lead copper fluoride (PbCuF6) (P-1)
functional: HSE06 hybrid DFT
computed least direct gap: 2.84 eV

AsBaCl (Pnma)
functional: GGA-PBE
volume: 29.2 Å³/atom